Formula; Space group; Case; Theory; Remark; Result
gas-phase reaction Hf(nPr)(OMe)3 → HfH(OMe)3 + propene; -; -; CCSD(T)//PBE0-D3(BJ); not checked against measurements; molar enthalpy of reaction, Δ_rH_m, at 298 K 105.0 kJ/mol
zincite (ZnO); -; migration of the Mg interstitial, path: the lowest for long-range travel within one plane, charge +2; DFT (PBEsol); not checked against measurements; diffusion barrier 0.84 eV
VSi₂; P6₂22; random distribution of V on the Si sublattice, concentration 5% on the silicon sublattice, 3.2 per 100 sites overall; DFT (PBEsol); -; "RMS atomic displacement from lattice sites 0.04 Å; largest principal strain against the perfect crystal at equal volume (in any cell, uncertain by up to 2 points) 0.5 %"
zincblende InAs; F4̄3m; point defect Be_In, -1 charge state, 1 × 10²⁰ defects per cm³, excluding phonon scattering by free carriers; PBEsol (partly with r²SCAN force constants) + T-matrix and Boltzmann transport; "the same calculation in r2SCAN missed its lab check on dopants that give free carriers; the host's gap nearly or wholly closes in this functional"; lattice thermal conductivity κL at 300 K in the mass-only approximation for defect scattering 16.2 W/mK
bare Mo(110) surface; -; reaction aniline → NHPh* + H* (dissociative adsorption), cell cross-section 1.12 nm² parallel to the surface; rev-vdW-DF2//r²SCAN+rVV10; not checked against measurements; "ΔE_ads before reaction (negative if bound) -3.16 eV; reaction energy with the separated reactants as the zero of energy, to the product -3.14 eV; ΔE_rxn from the separated reactants to the product, at the most favourable site found -3.67 eV"
amorphous InGaZnO4 (cooled at 270 K/ps); -; "metal with a share of the trapped electrons at interstitial H (charge -1; with two electrons trapped on metals)"; LAK ΔSCF on r²SCAN geometries; "not checked against measurements; a learned potential made the glass; some sites include a lasting rearrangement of the glass; most sites are probably less stable than at charge +1"; Ga 2p binding energy shift scatter (1σ, 8 sites where the selected atom is Ga) 0.28 eV
Au; Fm-3m; free-standing 0.24 nm thick (111) film, 1 atomic layer; PBEsol on rescaled r²SCAN geometries; not checked against measurements; "E − E_bulk per atom at 0 K 0.686 eV per atom; excess energy normalized by the nominal surface area at 0 K 0.76 J m-2"
adsorbed O₃ on an unsupported MoS₂ monolayer; -; adsorbed as the whole molecule, 0.72 per square nanometre; r²SCAN+rVV10; at best metastable, as a reacted form is lower in r2SCAN+rVV10; "shortest adsorbate-surface O(ads)···S(surf) contact (non-bonded) 2.98 Å; largest change in O–O bond distance upon adsorption 0.010 Å"
Au2TiAl; Fm-3m; -; RPBE + Boltzmann transport with electron-phonon scattering; "the same calculation in r2SCAN missed its lab check on Hall coefficients for a constant mean free path; the lattice has imaginary phonons at 295 K in one or more functionals"; "295 K ordinary Hall coeff. (low field, − for electrons, + for holes) -4.25 ×10⁻¹⁰ m³/C; Hall mobility limited by electron-phonon scattering at T = 295 K 8.3 cm²/(V s)"
hydroxylated monoclinic HfO2(001), with 7.6 bridging OH per nm²; -; "N atom (in C9H24HfN3; bonded to 2 C and Hf, and to Hf of the surface) of the adsorbed product of the step O-H* + Hf(NEtMe)4 → O-Hf(NEtMe)3* + HNEtMe, coverage 0.95 per nm²"; HSE06 ΔSCF on r²SCAN+rVV10 geometries; "not checked against measurements; the product may have lower forms"; N 1s CLS (reference: N bound to 2 C and 1 Hf in gas-phase TEMAHf) 0.03 eV
Ir(CO)₂/Ir(211) adsorption system; -; -; optB88-vdW//rev-vdW-DF2; the same calculation in rev-vdW-DF2 missed its lab check; formation energy w.r.t. Ir(s) + CH₄(g) + H₂O(g) + H₂(g) 1.34 eV
Ge(111), with one H on each top Ge atom; -; etch step (*Ge)SiI3 + HF(g) + H2O(g) → *GeH + H2O(g) + SiI3F(g) (HF breaking the last Si-Ge back bond, with H2O as the proton's relay), 1.25 nm² cell; r²SCAN+rVV10; -; "E_coads(with ZPE) − E_coads(without ZPE) for both molecules before reaction 0.15 eV; change in zero-point energy from isolated reactants to isolated products 0.01 eV"
nitrogen–bismuth neutral-atom pair in isolation; -; classical trajectories on the repulsive branch of the lowest potential curve found, at the stated c.m. energy; scalar-relativistic Hartree-Fock; not checked against measurements; "momentum-transport cross section for collisions at 100 eV 3.40 Å²; momentum-transport cross section for collisions at 300 eV 1.98 Å²; momentum-transport cross section for collisions at 1000 eV 0.984 Å²; momentum-transport cross section for collisions at 3000 eV 0.462 Å²"
C vacancy near the interface of SiO2 on 4H-SiC(11-20); -; interface 1, 3.8 Å deep in SiC (4H polytype), site with Si coordination number 4; hybrid DFT (HSE06); "one site in one model; this method missed its lab check"; "defect level (+1/0) above EV of a-SiO₂ 4.05 eV; depth of the (+1/0) defect level below the conduction band edge of amorphous SiO₂ 3.42 eV; position of the 0/-2 charge transition level relative to the valence-band maximum of 4H-SiC 2.83 eV; 0/-2 transition level below the CBM of 4H-SiC 0.31 eV; defect level (0/-2) above EV of a-SiO₂ 5.22 eV; depth of the (0/-2) defect level below the conduction band edge of amorphous SiO₂ 2.25 eV"
BN; P6₃mc; (0001) extrinsic stacking fault; HSE06 on r²SCAN geometries; not checked against measurements; fault energy per unit area -345 mJ/m²
chlorine–bismuth neutral-atom pair in isolation; -; lowest state found, referenced to the free atoms; scalar-relativistic ωB97M-V; not checked against measurements; "pair interaction energy at an interatomic distance of 0.3 Å 8231.9 eV; pair interaction energy at an interatomic distance of 0.35 Å 5567.4 eV; pair interaction energy at an interatomic distance of 0.4 Å 3876.6 eV; pair interaction energy at an interatomic distance of 0.45 Å 2766.1 eV; pair interaction energy at an interatomic distance of 0.5 Å 2025.7 eV; pair interaction energy at an interatomic distance of 0.6 Å 1163.5 eV"
RuH(PF₃)₄⁺ formation from gas-phase RuH₂(PF₃)₄ (e⁻ + RuH₂(PF₃)₄ → RuH(PF₃)₄⁺ + H + 2e⁻); -; -; ωB97M-V//ωB97X-D3(BJ); not checked against measurements; minimum energy thermochemically required for the reaction at 0 K 10.49 eV
W; Im3̄m; free-standing (111) slab, 1.83 nm thick,, 20 monolayers; RPBE on rescaled r²SCAN geometries; this method missed its lab check on elements' work functions; work function 4.04 eV
gaseous InCl2(NH2)⁻; -; doublet, anion of: amidodichloroindium; ωB97X-D3(BJ); -; "In–Cl distance (center to ligand) 2.467 Å; d(In–N) 2.107 Å; θ_Cl-In-Cl 109 degrees; θ(Cl–In–N) 105 degrees"
antimony–lanthanum neutral-atom pair in isolation; -; classical trajectories on the repulsive branch of the lowest potential curve found, at the stated c.m. energy; scalar-relativistic ωB97M-V; not checked against measurements; "momentum-transport cross section for collisions at 100 eV 6.26 Å²; momentum-transport cross section for collisions at 300 eV 3.87 Å²; momentum-transport cross section for collisions at 1000 eV 2.14 Å²; momentum-transport cross section for collisions at 3000 eV 1.14 Å²"
gas-phase ion-pair formation e⁻ + Sb(SiMe3)2 → Sb(SiMe3)⁻ + SiMe3⁺ + e⁻; -; -; r²SCAN-D4//ωB97X-D3(BJ); not checked against measurements; minimum energy thermochemically required for the reaction at 0 K 7.21 eV
the gas-phase oxidative addition Co(CH2CHCH2)(CO)2 + Si2H6 → Co(CH2CHCH2)(SiH3)2(CO)2; -; -; PW6B95-D3(BJ)//ωB97X-D3(BJ); "the same calculation in ωB97M-V missed its lab check on transition metals' reaction enthalpies; the bond is only partly broken in the product"; H(products) − H(reactants) at 298 K -53.8 kJ/mol
gallium–silver neutral-atom pair in isolation; -; lowest state found, referenced to the free atoms; scalar-relativistic r²SCAN; not checked against measurements; "pair interaction energy at an interatomic distance of 1.3 Å 39.78 eV; pair interaction energy at an interatomic distance of 1.4 Å 24.68 eV; pair interaction energy at an interatomic distance of 1.5 Å 14.94 eV; pair interaction energy at an interatomic distance of 1.6 Å 8.705 eV; pair interaction energy at an interatomic distance of 1.8 Å 2.103 eV; pair interaction energy at an interatomic distance of 2 Å -0.617 eV"
Ti3SiC2; P63/mmc; (11-20) top surface, current along [1-100], single crystal with fully diffuse surfaces; r²SCAN + a Boltzmann size-effect model; "not checked against measurements; its bulk resistivity comes from a calculation that missed its lab check"; "square-wire resistivity at 295 K and 5 nm linewidth 42.0 μΩ·cm; square-wire resistivity at 295 K and 10 nm linewidth 29.7 μΩ·cm; square-wire resistivity at 295 K and 20 nm linewidth 23.4 μΩ·cm"
the reaction CoCp(CO)2* → CoCp(CO)* + CO* on Si-terminated CoSi2(111); -; -; RPBE//rev-vdW-DF2; this method puts whole depositions too far uphill; energy change of the surface reaction, each species adsorbed on its own -0.90 eV
diamond cubic Si; Fd3̄m; nearest-neighbor V_Si–Sn_Si pair, total spin moment of 2 μB in the 0 charge state and 1 μB in the -1 charge state; DD-r²SCAN; "it has rearranged away from the named sites; the spin is unsure; such barriers missed their lab check, and real ones can be far lower"; "classical barrier for electron capture at charge state 0 (configuration-coordinate diagram) 2.24 eV; ΔEb for e⁻ capture (Marcus), initial charge state 0 0.94 eV; Marcus hole-capture barrier, q = -1 2.20 eV"
a shorted capacitor of polar (Pca21) Hf0.5Zr0.5O2 (111) between Ru(0001) electrodes; -; 6 cation planes thick, ordered alloy, hcp Ru strained to fit the film, abrupt single-domain model, polarization counted from cubic fluorite, with Al in place of all the outermost cations and 1/2 O removed for each outermost cation at its top interface, at the top electrode; r²SCAN+rVV10; "this method missed its lab check; includes any change in the interface's bonding"; "change in the interfacial barrier EC − EF on ferroelectric switching (P away from minus toward the electrode) 0.13 eV; thick-film-scaled change in the interfacial barrier EC − EF on ferroelectric switching (P away from minus toward the electrode) 0.13 eV; effective screening length λ_eff 0.019 Å"
polar orthorhombic (Pca21) HfO2 with In on 12.5% of the cation sites and compensating vacancies on 3.12% of the O sites; -; stress-free, one quasi-random Hf28In4O62 cell, uniform polarization reversal with the polar and spacer layers swapping roles; r²SCAN+rVV10; -; "transition-state cell volume normalized per cation site 33.43 Å³; calculated energy gap (at the transition state) 4.2 eV"
gas-phase dissociation CuCl(NCMe) → CuCl + MeCN; -; NCMe: acetonitrile; ωB97M-V//ωB97X-D3(BJ); not checked against measurements; D_0 1.69 eV
a-Ga-Zn-O (cation ratio Ga:Zn = 1:2); -; "Zn atom (bonded to 4 O; 3.51 Å from the defect) at an O vacancy holding one H (charge -1; as H on metal; the missing O was bonded to 2 Ga and 1 Zn; nearest metals Zn at 1.6 Å, Ga at 1.8 Å, Zn at 3.0 Å, Ga at 3.2 Å and Zn at 3.3 Å)"; DFT (r2SCAN); "not checked against measurements; a learned potential made the glass; metals trap two of the electrons, and in HSE06 such forms are almost never as stable as charge +1; without the cell's charged background, about 0.2 eV higher per unit of positive charge; with the core hole its sign may differ"; "initial-state Zn 1s binding energy relative to the average for zinc in the defect-free film 0.27 eV; initial-state contribution to the Zn 1s binding energy shift, referenced to the same atom with no defect present -0.42 eV"
one Mo atom on free-standing monolayer 1H-MoS2 with a vacancy of one Mo and all its six S neighbours; -; at its adsorption site; r²SCAN+rVV10; this method missed its lab check; distance from the sheet's mid-plane 0.51 Å
gas-phase dissociative electron attachment e⁻ + Ga(OMe) → Ga⁻ + OCH3; -; -; CCSD(T)//ωB97X-D3(BJ); "not checked against measurements; an atom's spin-orbit lowering may be too small"; minimum energy thermochemically required for the reaction at 0 K 3.89 eV